Simulation summary

Within DFT (r2SCAN), Hf₂Ir₃Pt₃ (Pmmm, #47) is found to have an Im ε_inter at ħω = 3 eV of 30 and an Im ε_inter at ħω = 5 eV of 13.

Within r2SCAN+rVV10, Ba8Rh3Pt (R-3m) is found to have an Im ε_inter at ħω = 0.5 eV of 7.4, an Im ε_inter at ħω = 0.75 eV of 13, an Im ε_inter at ħω = 1 eV of 16, an Im ε_inter at ħω = 1.25 eV of 13, an Im ε_inter at ħω = 1.5 eV of 13 and an Im ε_inter at ħω = 2 eV of 11.

Within DFT (r2SCAN), RhCuGe₂ (Pmc2₁, #26) is found to have an Im ε_inter at ħω = 0.5 eV of 57, an Im ε_inter at ħω = 0.75 eV of 55, an Im ε_inter at ħω = 1 eV of 35, an Im ε_inter at ħω = 1.25 eV of 32, an Im ε_inter at ħω = 1.5 eV of 27 and an Im ε_inter at ħω = 2 eV of 22.

Within DFT (r2SCAN), SrAu₄ZnAl₂ (R-3m, #166) is found to have an Im ε_inter at ħω = 3 eV of 9.5 and an Im ε_inter at ħω = 5 eV of 4.0.